First-principles data

monoclinic HfO2 in P21/c, no. 14, calcium–sulfur defect pair (Ca(Hf)–S(O)), charge -1, spin 1/2, on the O site with 3 Hf at a mean 2.08 Å, about C1 symmetry, nucleus: Hf with 7 O at 2.05 to 2.25 Å and 1 S at 2.75 Å, 2.75 Å from the atom with the most spin
functional: PBEsol on HSE06 geometries
remark: this charge is never the stable one
∫(ρ↑ − ρ↓) dV over the atom's Voronoi cell: -0.004 electrons

4H-CSi, chlorine–silicon defect pair (Cl(C)–Si(C)), 4H polytype, charge +2, spin 1/2, on the hexagonal site of C and the quasi-cubic site of C, about Cs symmetry, nucleus: Si with 4 C at 1.88 to 1.92 Å and 1 Si at 2.62 Å, 2.62 Å from the atom with the most spin
functional: r2SCAN on HSE06 geometries
∫(ρ↑ − ρ↓) dV over the atom's Voronoi cell: 0.055 electrons